Calculated properties

According to binary-encounter-Bethe (BEB) theory on G0W0 levels//ωB97X-D3(BJ), gaseous HfH(NMe2) (name: (dimethylamido)hydridohafnium) (remark: not checked against measurements; the spin-orbit correction may lower a closed shell slightly too much) has an ionization rate constant K$_{iz}$ for Maxwellian electrons at T$_{e}$ = 2 eV of 2.4e-15 m³/s, an ionization rate constant K$_{iz}$ for Maxwellian electrons at T$_{e}$ = 3 eV of 1e-14 m³/s, an ionization rate constant K$_{iz}$ for Maxwellian electrons at T$_{e}$ = 5 eV of 4e-14 m³/s and an ionization rate constant K$_{iz}$ for Maxwellian electrons at T$_{e}$ = 10 eV of 1.5e-13 m³/s.
According to binary-encounter-Bethe (BEB) theory on Hartree-Fock orbitals with an ωB97M-V threshold, gaseous MnCp(C2H4)(CO)2 (name: dicarbonyl(cyclopentadienyl)(ethylene)manganese) (remark: not checked against measurements) has an ionization rate constant K$_{iz}$ for Maxwellian electrons at T$_{e}$ = 2 eV of 7.6e-16 m³/s, an ionization rate constant K$_{iz}$ for Maxwellian electrons at T$_{e}$ = 3 eV of 5e-15 m³/s, an ionization rate constant K$_{iz}$ for Maxwellian electrons at T$_{e}$ = 5 eV of 2.9e-14 m³/s and an ionization rate constant K$_{iz}$ for Maxwellian electrons at T$_{e}$ = 10 eV of 1.5e-13 m³/s.
At the binary-encounter-Bethe (BEB) theory on G0W0 levels//ωB97X-D3(BJ) level, gaseous CrO2HEt (name: ethylhydridodioxochromium) (remark: not checked against measurements) shows an ionization rate constant K$_{iz}$ for Maxwellian electrons at T$_{e}$ = 2 eV of 1.8e-16 m³/s, an ionization rate constant K$_{iz}$ for Maxwellian electrons at T$_{e}$ = 3 eV of 1.8e-15 m³/s, an ionization rate constant K$_{iz}$ for Maxwellian electrons at T$_{e}$ = 5 eV of 1.3e-14 m³/s and an ionization rate constant K$_{iz}$ for Maxwellian electrons at T$_{e}$ = 10 eV of 7.7e-14 m³/s.
According to binary-encounter-Bethe (BEB) theory on Hartree-Fock orbitals with an ωB97M-V threshold, gaseous Ru(acac)(CO) (name: (acetylacetonato)(carbonyl)ruthenium) (remark: not checked against measurements) has an ionization rate constant K$_{iz}$ for Maxwellian electrons at T$_{e}$ = 2 eV of 8.1e-16 m³/s.